[r2SCAN] LiHf3N4 in Pm-3m: magnetic moment = 0.00 Bohr magnetons per atom
[r2SCAN] Mg4Ti3N4 in P-3m1: magnetic moment = 0.00 Bohr magnetons per atom
[r2SCAN] Fe2Pd2Pt in P4/m: magnetic moment = 1.52 Bohr magnetons per atom
[r2SCAN] Ti3WRu3 in R-3: magnetic moment = 0.00 Bohr magnetons per atom
[r2SCAN] KHg2InS4 in I222: magnetic moment = 0.00 Bohr magnetons per atom
[r2SCAN] BiNb2O6 in Pmc21 (remark: the magnetic order is undecided): magnetic moment = 0.11 Bohr magnetons per atom
[r2SCAN] SnSi2N4 in Fd-3m: magnetic moment = 0.00 Bohr magnetons per atom
[r²SCAN+rVV10] Ba3Ag4 in Immm: magnetic moment = 0.00 Bohr magnetons per atom